Simulation summary

Calculations on the reaction O-H* + SiMe2(tBu)(NMe2) → O-SiMe2(tBu)* + HNMe2 (SiMe2(tBu)(NMe2) = (tert-butyl)(dimethylamino)dimethylsilane) on methylated amorphous SiO2 (a model of SiOCH), with 2.8 Si-CH3 and 1.4 OH per nm² (1.45 nm² cell, gas at 10 Pa) with transition-state theory on r2SCAN+rVV10 (remark: this method missed its lab check on sticking probabilities; one patch of a glass that a learned potential made; the slab may have a lower form) yield a base-10 logarithm of the per-site net rate in s⁻¹ at 150 °C, assuming no competing reactions of -2.1, a base-10 logarithm of the per-site net rate in s⁻¹ at 250 °C, assuming no competing reactions of -2.4, a base-10 logarithm of the per-site net rate in s⁻¹ at 350 °C, assuming no competing reactions of -2.6 and a base-10 logarithm of the per-site net rate in s⁻¹ at 450 °C, assuming no competing reactions of -2.7.